Computed values

RbAmTe2 (R-3m) / r2SCAN+rVV10 / formation energy from the elements: -1.42 eV atom⁻¹
Pd13In2 (P-1) / r2SCAN / formation energy from the elements: -0.26 eV atom⁻¹
iron metagermanate (C2/c, No. 15) / r2SCAN+U / formation energy from the elements: -1.74 eV atom⁻¹
GdNi3Al9 (R32) / r2SCAN / formation energy from the elements: -0.54 eV atom⁻¹
MnCu$_{3}$Au$_{3}$ (P6$_{3}$/m, No. 176) / r2SCAN / formation energy from the elements: -0.06 eV atom⁻¹
Ca2Zn6Ge3 (P-62m) / r2SCAN / formation energy from the elements: -0.37 eV atom⁻¹
Ag6TaVS8 (P-4m2) / r2SCAN+rVV10 / formation energy from the elements: -0.46 eV atom⁻¹
LaAu$_{2}$Sn (P6$_{3}$/mmc, No. 194) / r2SCAN / formation energy from the elements: -0.78 eV atom⁻¹
ZrIrGe2 (Immm) / r2SCAN / formation energy from the elements: -0.65 eV atom⁻¹
Ba$_{3}$SnTa$_{2}$O$_{9}$ (P-3m1, No. 164) / r2SCAN / formation energy from the elements: -2.94 eV atom⁻¹
Tl$_{2}$GeBrCl$_{3}$ (I4mm, No. 107) / r2SCAN+rVV10 / formation energy from the elements: -1.00 eV atom⁻¹
La$_{3}$Mg$_{7}$In$_{4}$ (C2/m, No. 12) / r2SCAN / formation energy from the elements: -0.40 eV atom⁻¹
FeCo$_{6}$Pt (C2/m, No. 12) / r2SCAN / formation energy from the elements: -0.02 eV atom⁻¹
C$_{14}$H$_{17}$BrCl$_{2}$N$_{2}$S (P-1, No. 2) / r2SCAN+rVV10 / formation energy from the elements: -0.14 eV atom⁻¹
Nb$_{6}$CrRu$_{5}$ (Cmmm, No. 65) / r2SCAN / formation energy from the elements: -0.21 eV atom⁻¹
ordered ScCu$_{2}$Ga$_{1.5}$Al$_{0.5}$ (P-4m2, No. 115) / r2SCAN / formation energy from the elements: -0.38 eV atom⁻¹